First-principles data

At the HSE06+D3(BJ) level, TaSn3TeSe7 (space group Pm) shows a formation energy from the elements of -0.46 eV atom⁻¹.
At the DFT (r2SCAN) level, Cd2Hg2STe3 (space group Pmmm) shows a formation energy from the elements of -0.24 eV atom⁻¹.
According to TM, ZnCuPt2 (space group Cmmm) has a formation energy from the elements of -0.37 eV atom⁻¹.
According to DFT (r2SCAN), Ag3CuLaSi2 (space group Amm2) has a formation energy from the elements of -0.31 eV atom⁻¹.
According to LAK, TiNb4Se8Te2 (space group P3m1) (remark: doubtful: it includes the strain energy of another functional's geometry) has a formation energy from the elements of -0.82 eV atom⁻¹.
At the DFT (PBEsol) level, Fe2CrCSn (space group P4/mmm) shows a formation energy from the elements of -0.04 eV atom⁻¹.
According to MACE-MPA-0 (machine-learned potential), RhMoTi2 (space group Pm-3m) has a formation energy from the elements of -0.53 eV atom⁻¹.
At the MS2 level, Ag2AlGaS4 (space group I-4) (remark: doubtful: it includes the strain energy of another functional's geometry) shows a formation energy from the elements of -0.65 eV atom⁻¹.